Calculated properties

We ran DFT (r2SCAN) on Pd<sub>9</sub>CrZr<sub>2</sub> (space group P4/mmm) and found that its 4d-projected local density of states at the Fermi level per eV per zirconium atom is 0.34, its 3d-projected local density of states at the Fermi level per eV per chromium atom is 1.34 and its 4d-projected local density of states at the Fermi level per eV per palladium atom is 0.15.
We ran DFT (r2SCAN) on Al<sub>14</sub>GaAg (space group Amm2) and found that its 4d-projected local density of states at the Fermi level per eV per silver atom is 0.088, its 4s-projected local density of states at the Fermi level per eV per gallium atom is 0.11, its 4p-projected local density of states at the Fermi level per eV per gallium atom is 0.25 and its 3p-projected local density of states at the Fermi level per eV per aluminum atom is 0.25.
We ran DFT (r2SCAN) on Na4PaO5 (space group I4/m) and found that its 6d-projected local density of states at the Fermi level per eV per protactinium atom is 0.010, its 5f-projected local density of states at the Fermi level per eV per protactinium atom is 0.56 and its 2p-projected local density of states at the Fermi level per eV per oxygen atom is 0.80.
We ran r2SCAN+rVV10 on Bi<sub>4</sub>PdRhBa<sub>2</sub> (space group Amm2) and found that its 5d-projected local density of states at the Fermi level per eV per barium atom is 0.27, its 4d-projected local density of states at the Fermi level per eV per rhodium atom is 0.55, its 4d-projected local density of states at the Fermi level per eV per palladium atom is 0.22, its 6s-projected local density of states at the Fermi level per eV per bismuth atom is 0.030 and its 6p-projected local density of states at the Fermi level per eV per bismuth atom is 0.38.